Simulation summary

Sr2GeO4 (Fddd), +0.8% uniaxial strain along [100] by HSE -> computed smallest direct gap 5.310 eV
BiSnAg$_2$Au$_2$ (Cmcm) by r²SCAN -> volume 21.3 Å³ per atom
Pt$_2$Mn (C2/m) by r²SCAN -> mean distance from the Pt site to its 12 nearest neighbours 2.768 Å
ordered ZrVS$_{3.5}$Se$_{0.5}$ (Cm) by MACE-MPA-0 (machine-learned potential) (remark: without LO-TO splitting) -> highest zone-center phonon 347 cm⁻¹